Task: estimate the DFT (r2SCAN) result for tetragonal Tl$_3$Sb [I4/mmm, no. 139].
Answer: mean atomic volume 30.5 Å3/atom